Computed values

crystal  symmetry  case  method  remark  CBM effective mass [m_0]  experiment
fcc Ar  #225  (111) plane strained biaxially by +0.8%  r²SCAN+D3(BJ)  -  0.57  unstrained Ar (solid, Fm-3m): electron mass 0.5 m_e (from Wannier series of Xe impurity, impurity exciton spectra)
orthorhombic CsPo  #55  (001) plane strained biaxially by +3%  TASK  -  1.33  -
RbKTiCl6  I-4  on the lattice of RbKZrCl6  HSE06  doubtful  3.25  -
alpha-SnS  Pnma  -0.8% biaxial strain in the (001) plane  LAK  -  0.31  unstrained SnS (orthorhombic, Pnma): electron mass 0.45 m_e (density-of-states)
rhombohedral AuPb$_2$O$_2$I  #166  -  r2SCAN  -  0.47  -
monoclinic ZnAg$_2$SiS$_4$  #7  +3% strain along [010], no Poisson relaxation  PBEsol  -  0.19  -
orthorhombic N  #71  under an applied pressure of 6 GPa  LDA  -  1.34  -
Sn2SeTe  Pmn21  +2.4% uniaxial strain along [100], other dimensions held  r²SCAN+rVV10  -  0.22  -
tetragonal Hf$_2$Ca$_3$S$_7$  #139  -  LAK  -  0.30  -
hexagonal SrO  #194  -  PBEsol  -  0.69  SrO (Fm-3m): electron mass 0.77 m_e (polaron, Hall mobility)
tetragonal Ga$_2$CuPS$_2$  #119  uniaxial strain ∥ [001]: +1.5%  TM  -  0.16  -
Al5As4Sb  I-4  -  r2SCAN  doubtful  0.32  -